Computed values

1. NbAg<sub>4</sub> (space group I4/m): PBEsol C<sub>33</sub> 174.3 GPa, C<sub>44</sub> 56.02 GPa, Poisson's ratio (Voigt–Reuss–Hill average) 0.379, longitudinal wave speed c<sub>L</sub> in a polycrystal 4.302 km/s, speed of sound (shear waves, polycrystal) 1.901 km/s, elastic-constant Debye temperature T<sub>D</sub> 249.8 K
2. Sc<sub>2</sub>PBi (space group P6<sub>3</sub>/mmc): PBEsol C<sub>33</sub> 127.9 GPa, C<sub>44</sub> 62.13 GPa, Poisson's ratio (Voigt–Reuss–Hill average) 0.369
3. Pb<sub>3</sub>CdSTe<sub>3</sub> (space group R3m): LDA C<sub>33</sub> 75.05 GPa, C<sub>44</sub> 28.46 GPa, Poisson's ratio (Voigt–Reuss–Hill average) 0.313, longitudinal wave speed c<sub>L</sub> in a polycrystal 3.231 km/s, speed of sound (shear waves, polycrystal) 1.685 km/s, elastic-constant Debye temperature T<sub>D</sub> 183.4 K
4. Zn3ScAlS6 (space group R3m): rVV10 C<sub>33</sub> 103.2 GPa, C<sub>44</sub> 21.80 GPa, Poisson's ratio (Voigt–Reuss–Hill average) 0.357, longitudinal wave speed c<sub>L</sub> in a polycrystal 5.300 km/s, speed of sound (shear waves, polycrystal) 2.502 km/s, elastic-constant Debye temperature T<sub>D</sub> 304.8 K
5. NaGaS<sub>2</sub> (space group I4/mcm): HISS C<sub>33</sub> 115.8 GPa, C<sub>44</sub> 6.43 GPa, highest Gamma-point phonon wavenumber of the calculated cell 408.6 cm^-1, Poisson's ratio (Voigt–Reuss–Hill average) 0.308
6. TaMoCN (space group P-3m1): PBEsol C<sub>33</sub> 798.8 GPa, C<sub>44</sub> 270.2 GPa, Poisson's ratio (Voigt–Reuss–Hill average) 0.225, longitudinal wave speed c<sub>L</sub> in a polycrystal 7.383 km/s, speed of sound (shear waves, polycrystal) 4.397 km/s, elastic-constant Debye temperature T<sub>D</sub> 661.5 K
7. Y3AsTe2 (space group P-3m1): HSE06 C<sub>33</sub> 99.28 GPa, C<sub>44</sub> 58.64 GPa, Poisson's ratio (Voigt–Reuss–Hill average) 0.257, longitudinal wave speed c<sub>L</sub> in a polycrystal 4.517 km/s, speed of sound (shear waves, polycrystal) 2.582 km/s, elastic-constant Debye temperature T<sub>D</sub> 283.3 K
8. Ti<sub>4</sub>AsSiN<sub>2</sub> (space group P-6m2): PBEsol C<sub>33</sub> 343.7 GPa, C<sub>44</sub> 161.4 GPa, Poisson's ratio (Voigt–Reuss–Hill average) 0.267, longitudinal wave speed c<sub>L</sub> in a polycrystal 7.801 km/s, speed of sound (shear waves, polycrystal) 4.402 km/s, elastic-constant Debye temperature T<sub>D</sub> 631.2 K
9. cesium niobate (space group P4mm): PBEsol C<sub>33</sub> 59.07 GPa, C<sub>44</sub> 26.85 GPa, Poisson's ratio (Voigt–Reuss–Hill average) 0.305, longitudinal wave speed c<sub>L</sub> in a polycrystal 4.635 km/s, speed of sound (shear waves, polycrystal) 2.457 km/s, elastic-constant Debye temperature T<sub>D</sub> 314.0 K
10. BaZrN<sub>2</sub> (space group P4/nmm): r2SCAN C<sub>33</sub> 138.2 GPa, C<sub>44</sub> 36.14 GPa, Poisson's ratio (Voigt–Reuss–Hill average) 0.327, longitudinal wave speed c<sub>L</sub> in a polycrystal 5.313 km/s, speed of sound (shear waves, polycrystal) 2.693 km/s, elastic-constant Debye temperature T<sub>D</sub> 341.2 K
11. PbAs<sub>2</sub>Te<sub>4</sub> (space group R-3m): optB88-vdW C<sub>33</sub> 41.96 GPa, C<sub>44</sub> 30.30 GPa, Poisson's ratio (Voigt–Reuss–Hill average) 0.240
12. B<sub>2</sub>PSb (space group R3m): PBEsol C<sub>33</sub> 319.7 GPa, C<sub>44</sub> 96.85 GPa, Poisson's ratio (Voigt–Reuss–Hill average) 0.172, calculated Vickers hardness (empirical relation) 16.32 GPa, longitudinal wave speed c<sub>L</sub> in a polycrystal 7.439 km/s, speed of sound (shear waves, polycrystal) 4.681 km/s
13. Ba<sub>2</sub>CaRuS<sub>6</sub> (space group I4/m): r2SCAN C<sub>33</sub> 104.5 GPa, C<sub>44</sub> 18.14 GPa, Poisson's ratio (Voigt–Reuss–Hill average) 0.303, longitudinal wave speed c<sub>L</sub> in a polycrystal 4.920 km/s, speed of sound (shear waves, polycrystal) 2.616 km/s, elastic-constant Debye temperature T<sub>D</sub> 301.6 K
14. AgLa<sub>2</sub>Y (space group P4/mmm): PBEsol C<sub>33</sub> 56.97 GPa, C<sub>44</sub> 27.67 GPa, Poisson's ratio (Voigt–Reuss–Hill average) 0.315, longitudinal wave speed c<sub>L</sub> in a polycrystal 3.064 km/s, speed of sound (shear waves, polycrystal) 1.594 km/s, elastic-constant Debye temperature T<sub>D</sub> 173.3 K
15. Hf3TiP4 (space group P3m1): HSE06 C<sub>33</sub> 282.4 GPa, C<sub>44</sub> 144.3 GPa, Poisson's ratio (Voigt–Reuss–Hill average) 0.245, longitudinal wave speed c<sub>L</sub> in a polycrystal 5.722 km/s, speed of sound (shear waves, polycrystal) 3.327 km/s, elastic-constant Debye temperature T<sub>D</sub> 425.6 K
16. Co<sub>2</sub>Ge<sub>2</sub>Si (space group P-3m1): PBEsol C<sub>33</sub> 247.9 GPa, C<sub>44</sub> 68.99 GPa, unscreened plasma energy averaged over polarisation directions 3.410 eV, free-carrier plasma energy in the ab plane 3.458 eV, c-axis Drude plasma frequency 3.312 eV, ρ × λ (directional average) 16.75 10⁻¹⁶ Ω m²
17. LaAgMgAl4 (space group P4/mmm): HSE12s C<sub>33</sub> 147.3 GPa, C<sub>44</sub> 40.07 GPa, Poisson's ratio (Voigt–Reuss–Hill average) 0.223, longitudinal wave speed c<sub>L</sub> in a polycrystal 5.393 km/s, speed of sound (shear waves, polycrystal) 3.221 km/s, elastic-constant Debye temperature T<sub>D</sub> 382.2 K
18. Zn2AsI (space group I-42d): PBEsol C<sub>33</sub> 63.26 GPa, C<sub>44</sub> 24.29 GPa, highest Gamma-point phonon wavenumber of the calculated cell 292.8 cm^-1, Poisson's ratio (Voigt–Reuss–Hill average) 0.307, longitudinal wave speed c<sub>L</sub> in a polycrystal 3.557 km/s, speed of sound (shear waves, polycrystal) 1.879 km/s
19. Zr<sub>2</sub>AuCu (space group P4/mmm): PBEsol C<sub>33</sub> 151.6 GPa, C<sub>44</sub> 40.17 GPa, unscreened plasma energy averaged over polarisation directions 4.223 eV, free-carrier plasma energy in the ab plane 4.033 eV, c-axis Drude plasma frequency 4.579 eV, ρ × λ (directional average) 10.32 10⁻¹⁶ Ω m²
20. CaPt<sub>3</sub>Ga<sub>4</sub> (space group P4/mmm): PBEsol C<sub>33</sub> 164.9 GPa, C<sub>44</sub> 27.39 GPa, Poisson's ratio (Voigt–Reuss–Hill average) 0.419, longitudinal wave speed c<sub>L</sub> in a polycrystal 3.751 km/s, speed of sound (shear waves, polycrystal) 1.401 km/s, elastic-constant Debye temperature T<sub>D</sub> 179.9 K
21. ZrP2O6F2 (space group P-3m1): rVV10 C<sub>33</sub> 17.29 GPa, C<sub>44</sub> 26.66 GPa, Poisson's ratio (Voigt–Reuss–Hill average) 0.192
22. CaRhSn<sub>3</sub> (space group I4mm): PBEsol C<sub>33</sub> 105.5 GPa, C<sub>44</sub> 9.47 GPa, unscreened plasma energy averaged over polarisation directions 3.987 eV, free-carrier plasma energy in the ab plane 3.671 eV, c-axis Drude plasma frequency 4.554 eV, ρ × λ (directional average) 20.61 10⁻¹⁶ Ω m²
23. Nb<sub>2</sub>VMn<sub>3</sub> (space group P4/mmm): SOGGA C<sub>33</sub> 478.6 GPa, C<sub>44</sub> 73.96 GPa, Poisson's ratio (Voigt–Reuss–Hill average) 0.316, longitudinal wave speed c<sub>L</sub> in a polycrystal 6.746 km/s, speed of sound (shear waves, polycrystal) 3.499 km/s, elastic-constant Debye temperature T<sub>D</sub> 496.1 K
24. Ba<sub>2</sub>ScNaO<sub>4</sub> (space group P4/mmm): LDA C<sub>33</sub> 139.4 GPa, C<sub>44</sub> 4.33 GPa, Poisson's ratio (Voigt–Reuss–Hill average) 0.360